{"formula": "trimethylsilylated α-cristobalite SiO2(101) (2.4 OSiMe3/nm², 2.4 OH/nm²)", "case": "C atom (in a molecule with no bond to the surface; bonded to 3 H and C; 3.3 Å above the adsorbate-free surface's top heavy atom) of intact adsorbed acetylacetone (enol), surface concentration Γ = 0.61 nm⁻²", "xc": "r2SCAN ΔSCF on r2SCAN+rVV10 geometries", "remark": "its lab check passed, but had no case like this; one of several forms of this termination; at best metastable, as a reacted form is lower", "C 1s core-level binding energy (CLBE, from the surface's pre-adsorption vacuum level, aligned to one measured peak) [eV]": 291.08}